Compound  Symmetry  System  Method  Result
BaMnTeO6  No. 149  -  Boltzmann equation in r²SCAN+U  mean fractional phonon linewidth ⟨Γ/ω⟩ at T = 300 K from r²SCAN+U 0.9 %
NiAsO3  No. 2  temperature: 300  Boltzmann equation in r²SCAN+U  mean fractional phonon linewidth ⟨Γ/ω⟩ at T = 300 K from r²SCAN+U 1.9 %
Ga4V2O9  No. 12  temperature: 300  Boltzmann equation in r²SCAN+U  mean fractional phonon linewidth ⟨Γ/ω⟩ at T = 300 K from r²SCAN+U 1.2 %; off-diagonal share of the phonon thermal conductivity at 300 K in an r2SCAN+U BTE calculation 4.23 %
NiSn(BO3)2  R-3  -  Boltzmann equation in r²SCAN+U  mean fractional phonon linewidth ⟨Γ/ω⟩ at T = 300 K from r²SCAN+U 0.9 %
Gd3CuO6  No. 2  temperature: 300  Boltzmann equation in r²SCAN+U  mean fractional phonon linewidth ⟨Γ/ω⟩ at T = 300 K from r²SCAN+U 2.8 %; off-diagonal share of the phonon thermal conductivity at 300 K in an r2SCAN+U BTE calculation 13.85 %